HSE06 hybrid DFT run on Sn3Pb2S2Se3 in Imm2, #44 (remark: doubtful: the cell and its end members may not have kept one structure) finished: energy of mixing from Pb5S2Se3 and Sn5S2Se3 in the Immm structure = 0.411 meV/atom